{"compound": "Bi2CuAg5", "space_group": "Pmm2, #25", "method": "DFT (PBE)", "remark": "doubtful: it includes the strain energy of another functional's geometry", "formation energy per atom [eV per atom]": 0.1}
{"compound": "Pb3NAs", "space_group": "Pnma, #62", "method": "PBE+D3", "remark": "doubtful: it includes the strain energy of another functional's geometry", "formation energy per atom [eV per atom]": 0.4}